Simulation summary

[optB88-vdW//rev-vdW-DF2] H₂ adsorbed on Rh(111) with an O precoverage of 11.9 nm⁻², periodic surface cell of 1.01 square nanometres (remark: the same calculation in rev-vdW-DF2 missed its lab check on clean surfaces; it may split as it lands): change in adsorption energy from the clean surface (positive if weaker) = 0.32 eV
[rev-vdW-DF2] Al(C2H5)3 adsorbed on Al-terminated θ-CuAl2(001) precovered with 1.1 acac per nm², 1.83 nm² cell, acac: acetylacetonate (remark: this method missed its lab check on clean surfaces; the surface itself rearranges; it may split as it lands; the clean surface's cell may differ in width): change in adsorption energy from the clean surface (positive if weaker) = -0.21 eV
[rev-vdW-DF2] atomic O adsorbed on Mo(110) precovered with 1.1 PhEt per nm², 1.75 nm² cell, PhEt: ethylbenzene (remark: this method missed its lab check on clean surfaces; the clean surface's cell may differ in width): change in adsorption energy from the clean surface (positive if weaker) = -0.03 eV
[r²SCAN+rVV10//rev-vdW-DF2] CO-precovered Ir(111) (7.8 CO per nm²) with adsorbed CH₂, periodic surface cell of 1.03 square nanometres (remark: the same calculation in rev-vdW-DF2 missed its lab check on clean surfaces; the layer rearranges into a higher form than its reference, and a lower one may exist; an adsorbed state may be short-lived): change in adsorption energy from the clean surface (positive if weaker) = 0.38 eV